Compound & Case & Method & Remark & Stable charge state at the VBM of In$_{0.5}$Ga$_{0.5}$As [e] & q (E$_{F}$ at In$_{0.5}$Ga$_{0.5}$As CBM) [e] \\
\hline
a Ga vacancy near the interface of pseudomorphic In0.5Ga0.5As on InP(001) & 5.2 Å into the In0.5Ga0.5As from interface 1, at a site bonded to 4 As & HISS & one site in one model; shallow levels aren't counted; the defect moves or rebonds away from this site & 3 & -3 \\